With PBEsol, we obtain for PdMn2B (Cmcm) (remark: not the ground state) a magnetic moment of 0.56 μB per atom.